## hexagonal zinc monosulfide, at p = 16 GPa
mBJ results
theoretical energy band gap: 4.45 eV
expt.: ZnS (2H, P63mc) at ambient pressure: band gap 3.91 eV (2 K, gap at Gamma)

## CdZn2Te3 in I-4m2
HSE06@PBE results
theoretical energy band gap: 1.86 eV